{"formula": "CdPbS₃Sn", "sg": "No. 156", "case": "neutral antisite S on the Pb sublattice, 24-atom simulation cell", "xc": "GW (G₀W₀@r²SCAN)", "computed largest Eg near the Fermi energy [eV]": 1.268, "computed highest occupied to lowest unoccupied eigenvalue gap [eV]": 1.268}
{"formula": "Bi₂Ge₃O₉", "sg": "No. 176", "case": "Ir on the Bi site, sublattice concentration 1/4", "xc": "HSE06", "computed largest Eg near the Fermi energy [eV]": 3.221, "computed highest occupied to lowest unoccupied eigenvalue gap [eV]": 3.221}
{"formula": "As₄Ni₄Ti₃", "sg": "No. 121", "xc": "HSE06", "computed largest Eg near the Fermi energy [eV]": 1.111, "computed highest occupied to lowest unoccupied eigenvalue gap [eV]": 1.111}
{"formula": "Br₆Cs₂U", "sg": "No. 225", "case": "neutral Cs vacancy defect, 36-atom simulation cell", "xc": "HSE06", "remark": "doubtful", "computed largest Eg near the Fermi energy [eV]": 1.040}
{"formula": "GeN₂Sn", "sg": "No. 46", "case": "Al on the Sn site, sublattice concentration 1/8", "xc": "GGA-PBEsol", "computed largest Eg near the Fermi energy [eV]": 0.270, "computed highest occupied to lowest unoccupied eigenvalue gap [eV]": 0.000}
{"formula": "K3B6O10Cl", "sg": "R3m", "case": "neutral B vacancy (4-fold site), 60-atom cell", "xc": "DD-RSH-CAM", "remark": "doubtful", "computed largest Eg near the Fermi energy [eV]": 4.906}
{"formula": "S₆SnTiZr", "sg": "No. 156", "case": "Ta on the Ti site, sublattice concentration 1/4", "xc": "r²SCAN+D3(BJ)", "remark": "doubtful", "computed largest Eg near the Fermi energy [eV]": 0.558}
{"formula": "Ag₂O₄SiZn", "sg": "No. 7", "xc": "AK13", "computed largest Eg near the Fermi energy [eV]": 1.856, "computed highest occupied to lowest unoccupied eigenvalue gap [eV]": 1.856}
{"formula": "CdSe₂Te₆Zn₇", "sg": "No. 25", "xc": "HSE06", "computed largest Eg near the Fermi energy [eV]": 1.889, "computed highest occupied to lowest unoccupied eigenvalue gap [eV]": 1.889}
{"formula": "MgMn2P2O8F2", "sg": "P-1", "case": "neutral O vacancy (site 4 of 4), 30-atom cell", "xc": "DD-RSH-CAM", "computed largest Eg near the Fermi energy [eV]": 2.532, "computed highest occupied to lowest unoccupied eigenvalue gap [eV]": 2.532, "total spin magnetic moment of the cell [Bohr magnetons]": 0.000, "maximum local spin moment [Bohr magnetons]": 3.892}
{"formula": "InGa6Sb7", "sg": "P1", "xc": "r²SCAN+D4", "computed largest Eg near the Fermi energy [eV]": 0.411, "computed highest occupied to lowest unoccupied eigenvalue gap [eV]": 0.411}
{"formula": "AlAsIn₄P₄", "sg": "No. 44", "case": "Cd on the In site (site 3 of 4), sublattice concentration 1/12", "xc": "HSE06", "computed largest Eg near the Fermi energy [eV]": 1.362, "computed highest occupied to lowest unoccupied eigenvalue gap [eV]": 0.000}